Computed values

We ran PET-OMAD-S (machine-learned potential) on HfTaNb2C4 (space group I-4m2, #119) and found that its incompressibility is 273 GPa.
When HfNbC2 (space group P-3m1) is calculated with MACE-MPA-0 (machine-learned potential), the incompressibility is 241 GPa.
We ran PET-OMAD-S (machine-learned potential) on TaVAl6 (space group Cmmm, #65) and found that its incompressibility is 127 GPa.
When FeSi-type RuSi is calculated with DFT-PBEsol, the incompressibility is 231 GPa.
When rock-salt ScP (space group Fm-3m) is calculated with DFT-PBEsol, the incompressibility is 104 GPa.
When ZrNiSn half-Heusler is calculated with DFT-PBEsol, the incompressibility is 135 GPa.
We ran DFT-PBEsol on ScIn2AlN4 (space group Cmmm) and found that its incompressibility is 203 GPa.
When CsCl-type IrAl (2.5 GPa) is calculated with DFT-PBE, the incompressibility is 241 GPa.